First-principles data

| Compound | Symmetry | Case | Theory | Remark | Result |
|---|---|---|---|---|---|
| ThOHCl | R-3m, rhombohedral | isolated sheet, 1-layer | r2SCAN | doubtful: it includes the strain energy of another functional's geometry | E_f -2.6 eV per atom |
| FeRhNi2 intermetallic | I4/mmm, tetragonal | (100) face, 3.6-Å-thick slab | PBEsol+SOC | - | net magnetization 1.3 μ_B/atom |